Simulation summary

* Ba$_{4}$AgSb$_{3}$O$_{12}$ (No. 229), holes: r²SCAN with spin–orbit coupling (remark: The undoped crystal's own electrons and holes change the coefficient by 10 μV/K or more up to 10¹⁹ per cm³ at 600 K and up to 10²⁰ at 900 K, and the second set's often at heavier doping and lower temperature too. Those values, of which some even have their sign reversed, hang on the gap, and on giving electrons and holes the same relaxation time. r2SCAN usually makes a gap too narrow. HSE06 gives these bands a gap of 1.23 eV) thermoelectric power at 900 K and a carrier density of 1e+18 cm⁻³ -183 uV/K, thermoelectric power at 900 K and a carrier density of 1e+19 cm⁻³ -90 uV/K, thermoelectric power at 900 K and a carrier density of 1e+20 cm⁻³ 324 uV/K, thermoelectric power at 900 K and a carrier density of 1e+21 cm⁻³ 183 uV/K
* Li$_{5}$AlS$_{4}$ (No. 11), negative charge carriers (e⁻): HSE06 with spin–orbit coupling thermoelectric power at 900 K and a carrier density of 1e+18 cm⁻³ -642 uV/K, thermoelectric power at 900 K and a carrier density of 1e+19 cm⁻³ -445 uV/K, thermoelectric power at 900 K and a carrier density of 1e+20 cm⁻³ -258 uV/K, thermoelectric power at 900 K and a carrier density of 1e+21 cm⁻³ -104 uV/K
* WMo$_{2}$Se$_{6}$ (No. 156), negative charge carriers (e⁻): r²SCAN with spin–orbit coupling (remark: The undoped crystal's own electrons and holes change the coefficient by 10 μV/K or more up to 10¹⁸ per cm³ at 900 K, and the second set's often at heavier doping and lower temperature too. Those values hang on the gap, and on giving electrons and holes the same relaxation time. r2SCAN usually makes a gap too narrow. HSE06 gives these bands a gap of 1.31 eV) thermoelectric power at 900 K and a carrier density of 1e+18 cm⁻³ -558 uV/K, thermoelectric power at 900 K and a carrier density of 1e+19 cm⁻³ -548 uV/K, thermoelectric power at 900 K and a carrier density of 1e+20 cm⁻³ -354 uV/K, thermoelectric power at 900 K and a carrier density of 1e+21 cm⁻³ -166 uV/K
* PtSnSe (No. 29), negative charge carriers (e⁻): HSE06 with spin–orbit coupling thermoelectric power at 900 K and a carrier density of 1e+18 cm⁻³ -249 uV/K, thermoelectric power at 900 K and a carrier density of 1e+19 cm⁻³ -377 uV/K, thermoelectric power at 900 K and a carrier density of 1e+20 cm⁻³ -217 uV/K, thermoelectric power at 900 K and a carrier density of 1e+21 cm⁻³ -93 uV/K